DFT results

At the vdW-DF-C09 level, a scandium dopant on a molybdenum site (site 3 of 3) in ordered W0.25Mo0.75S1.75Te0.25 (P3m1, No. 156) (1 in 9) shows a calculated largest eigenvalue gap in the neighborhood of the Fermi level of 0.247 eV and a calculated highest occupied to lowest unoccupied eigenvalue gap of 0.000 eV.

According to PET-MAD-S 1.6 (machine-learned potential), Ta2WMo2 intermetallic (C2/m, No. 12) has a lowest zone-center optical phonon frequency (negative if imaginary) of 105.2 cm^-1.

At the HSE06@PBE level, the lanthanum bismuth aluminum oxide LaBiAl2O6 (I-42m, No. 121) shows a calculated direct band gap of 4.070 eV.

According to PET-OMAD-S (machine-learned potential), the cesium potassium tin chloride CsKSnCl6 (F-43m, No. 216) has a volume per atom of 29 Å³/atom.

According to vdW-DF-C09, a neutral missing tellurium atom (next to 3 Ti) in titanium tantalum telluride TiTaTe4 (P-3m1, No. 164) (24-atom cell, from the pure elements) (remark: doubtful: it includes the strain energy of another functional's geometry) has a defect formation energy of 2.9 eV.

According to HSE06@PBE, α-Ga2O3 (R-3c) has a calculated largest eigenvalue gap in the neighborhood of the Fermi level of 4.439 eV and a calculated highest occupied to lowest unoccupied eigenvalue gap of 4.439 eV. In experiments on Ga2O3 (R-3c), the band gap is 5.1 eV (α, corundum).

According to r2SCAN, the tantalum chromium nitride TaCrN2 (P3m1, No. 156) has a volume per atom of 12 Å³/atom.

According to revPBE+D3(BJ), a neutral missing bismuth atom in a sheet of BiSbTe3 (20-atom cell) (remark: doubtful: the cell, or its vacuum, may be too small for this result) has a calculated highest occupied to lowest unoccupied eigenvalue gap of 0.000 eV.